compound  system  method  remark  energy relative to the bulk rutile (P42/mnm) phase and free H2O at 0 K [meV per cation]  energy of the crystal that it was cut from relative to the bulk rutile (P42/mnm) phase [meV per cation]
6-cation-layer brookite TiO2(100) slab in vacuum  reference cell for hkl: 9.2 × 5.4 × 5.1 Å, adsorbate loading per face: 1 H2O per 28 Å²  one-shot HSE06 on r2SCAN+rVV10 orbitals and geometries  not checked against measurements; these methods wrongly put other TiO2 phases below rutile  52.2  -42.7